| Compound | Case | Method | Remark | Forward activation energy from the local minimum immediately preceding the transition state [eV] | Intrinsic reverse barrier from the local minimum adjoining the transition state on the product side [eV] |
|---|---|---|---|---|---|
| Mo(CH3)Cl* → Mo(CH3)* + Cl* on Mo(321) | - | non-spin-polarized r2SCAN+rVV10//rev-vdW-DF2 in VASP | the same calculation in rev-vdW-DF2 missed its lab check; these minima needn't be the lowest | 0.057 | 0.059 |
| the reaction Hdmpd* → dmpd* + H* on Ru(10-11) | Hdmpd: 2,4-dimethyl-1,3-pentadiene, dmpd: 2,4-dimethylpentadienyl | non-spin-polarized r2SCAN+rVV10//rev-vdW-DF2 in VASP | the same calculation in rev-vdW-DF2 missed its lab check; these minima needn't be the lowest | 0.009 | 0.483 |